With r²SCAN on HSE06 geometries, we obtain for the point defect Pt_Zr in monoclinic zirconium(IV) oxide (charge -1, spin 1/2, about C1 symmetry, nucleus: Zr with 7 O at 1.99 to 2.32 Å, 3.97 Å from the atom with the most spin) (remark: not checked against measurements; this charge is never the stable one) a quadrupole interaction constant eQV_zz/h for zirconium-91 of -31.2 MHz. With r²SCAN on HSE06 geometries, we obtain for the (C_O + C_O) complex in ordered Hf0.5Zr0.5O2 (Pc, No. 7) (polar orthorhombic phase, Hf and Zr in alternate (001) planes, charge +1, spin 1/2, on the O site with 2 Hf and 2 Zr at a mean 2.19 Å and the O site with 2 Hf and 2 Zr at a mean 2.19 Å, about C1 symmetry, nucleus: Zr with 5 O at 2.04 to 2.25 Å and 2 C at 2.24 to 2.27 Å, 2.24 Å from the atom with the most spin) (remark: not checked against measurements; this charge is never the stable one; the sign means little, as η is near 1) a quadrupole interaction constant eQV_zz/h for zirconium-91 of 32.7 MHz.